* AuPS$_{4}$ (space group P$\bar{1}$): rev-vdW-DF2 E$_{form}$ -0.14 eV atom⁻¹
* K3CoO2 (space group Pnma): r²SCAN theoretical density 2.71 g/cm³, atomisation energy per atom 3.37 eV atom⁻¹